First-principles data

Task: estimate the r2SCAN result for a N-for-O substitution adjacent to an Al-for-In substitution in cubic indium oxide (charge state +2, C1 symmetry).
Answer: N–O bond length at the defect 1.382 Å, ⟨d(Al–O)⟩ over 2 O neighbors of the defect Al 1.860 Å and net spin magnetic moment 1 μB

Q: What does ωB97X-D3(BJ) give for the gas-phase TaH2Br3 + AlH3 ligand-exchange product complex before dissociation into TaH3Br2 and AlH2Br (total electron spin 0)?
A: The entropy change from the isolated reactants at 298 K and 1 bar is -146.7 J/(mol K), the d(Ta–Al) of the additional bond between the reactants is 2.75 Å, the Mayer bond order (MBO) of the additional Ta–Al bond linking the reactants is 0.49, the d(Ta–H) of the additional bond between the reactants is 1.88 Å, the Mayer bond order (MBO) of the additional Ta–H bond linking the reactants is 0.50 and the Hirshfeld fragment charge (first reactant) is -0.06 e.

Task: estimate the r2SCAN ΔSCF result for a S-for-C substitution adjacent to a Be-for-Si substitution in 4H-silicon carbide (P6_3mc, No. 186) (4H polytype, charge 0, on the C site with 4 Si at 1.89 Å and the Si site with 4 C at 1.89 to 1.90 Å, atom: Be with 3 C at 1.83 to 1.84 Å and 1 S at 2.12 Å, part of the defect) (remark: such values missed their lab check, which had only other elements).
Answer: Be 1s core-level shift with respect to Be_Si in the -2 charge state 1.17 eV

Task: estimate the r2SCAN+rVV10 result for Sb substituting for Si at the coincidence interface of C54 TiSi2(001) with two sheets of graphene (substituting for Si 1.5 Å from the interface plane, one solute atom per 0.59 nm², matched at 1:4 surface cells, rotated by 0.1°, graphene strained by -2.8% and -3.4%, with a the shortest axis and c the longest) (remark: not checked against measurements; an idealized interface, with no sites tried inside the graphene).
Answer: impurity segregation energy with respect to a substitutional lattice site in bulk TiSi2 (negative if bound) -0.52 eV

Task: estimate the r2SCAN on HSE06 geometries result for Ge on Al's site next to Mg on Al's site in α-Al2O3 (R-3c) (charge -1, spin 1/2, about C3 symmetry, nucleus: Al with 6 O at 1.85 to 2.00 Å, 3.53 Å from the atom with the most spin, mean of 3 alike) (remark: this charge is never the stable one; the isotropic part lacks core polarization).
Answer: a_iso(²⁷Al) 3.27 MHz and ²⁷Al anisotropic hyperfine constant b (A∥ = a + 2b) 0.68 MHz

Q: What does r2SCAN on r2SCAN+rVV10 geometries give for the reaction Si-O + HCl → Si-Cl + H-O of one molecule with one Si-O bond in glassy Si4O5N2 (mean value for 3 representative bonds) (remark: barely checked against measurements; a learned potential made the glass; probably about 0.2 eV too low, to judge by coupled cluster on molecules; many such bonds gave no path; at some sites the attacked bond doesn't fully break; at some sites a higher saddle may lie on the way)?
A: The relative TS energy ΔETS (w.r.t. the gas-phase reactant and guest-free glass) is 1.99 eV and the ΔE‡ relative to the molecule's lowest minimum beside the bond is 1.26 eV.

Task: estimate the r2SCAN result for an Y-for-Hf substitution adjacent to a F-for-O substitution in HZO (Pc, No. 7) (polar orthorhombic polymorph, (001) planes occupied alternately by hafnium and zirconium, defect of net charge 0 at the oxygen position 2.04 to 2.13 Å from 2 Hf and 2.17 Å from 1 Zr) (remark: such values missed their lab check).
Answer: initial-state O 1s core-level binding-energy shift relative to the perfect crystal (single atom 3.1 Å from the defect center, lower value of the 2 inequivalent sites at that distance) 0.01 eV, O 1s BE shift vs. defect-free bulk in the initial-state approximation (single atom 3.1 Å from the defect centre, higher-valued of 2 environments at this distance) 0.07 eV, initial-state O 1s core-level binding-energy shift relative to the perfect crystal (single atom 3.3 Å from the defect center, lower value of the 2 inequivalent sites at that distance) -0.14 eV, O 1s BE shift vs. defect-free bulk in the initial-state approximation (single atom 3.3 Å from the defect centre, higher-valued of 2 environments at this distance) 0.06 eV, initial-state ΔBE(O 1s) vs. defect-free crystal (single atom at r = 3.4 Å from defect center) 0.02 eV and initial-state ΔBE(O 1s) vs. defect-free crystal (single atom at r = 3.5 Å from defect center) 0.06 eV

Task: estimate the r2SCAN result for a C-for-O substitution adjacent to an As-for-Si substitution in quartz (silica) (P3_221, No. 154) (total spin moment of 2 μB in the +3 charge state and 1 μB in the +2 charge state, with a metastable structure in the +2 charge state) (remark: it has rearranged away from the named sites; one charge is never the lowest (negative U); the same atoms are lower as another defect; the spin is unsure; the pair isn't bound at some charges; an unsure charge correction; such barriers missed their lab check, and real ones can be far lower).
Answer: classical activation energy for hole capture at charge +2, from the CC diagram 0.31 eV and Marcus hole-capture barrier, q = +2 0.30 eV